DFT results

MoReSe4 (space group P-6m2, No. 187) / LDA / average DOS within approximately ±0.2 eV of the Fermi level: 0.519 states/eV per atom
Ga4As3Bi (space group Pmm2, No. 25), biaxially strained by -1.5% in the (001) plane / PBE+D3(BJ) / average DOS within approximately ±0.2 eV of the Fermi level: 0.019 states/eV per atom
Fe2Co3Pt3 (space group P4mm, No. 99) / PBEsol / average DOS within approximately ±0.2 eV of the Fermi level: 0.778 states/eV per atom / spin polarization P close to the Fermi level: -43.55 % / maximum local spin moment: 2.913 Bohr magnetons
WReTe4 (space group P-6m2) / LDA / average DOS within approximately ±0.2 eV of the Fermi level: 0.608 states/eV per atom
SbTaP2I2 (space group P-6m2), at 2 GPa / LDA (VWN) / average DOS within approximately ±0.2 eV of the Fermi level: 0.410 states/eV per atom
PtCoO2 (space group R-3m), +1% uniaxial strain along [0001] / PBEsol (remark: doubtful) / average DOS within approximately ±0.2 eV of the Fermi level: 0.168 states/eV per atom
beta-WP2, +3.6% shear deformation between [010] and [001] / PBE / average DOS within approximately ±0.2 eV of the Fermi level: 0.184 states/eV per atom
Ti2NbVN4 (space group C2/m, No. 12) / PBE / average DOS within approximately ±0.2 eV of the Fermi level: 0.473 states/eV per atom